Sn2SSe in R-3m / DFT (PBE) / V/N 26.4 Å³/atom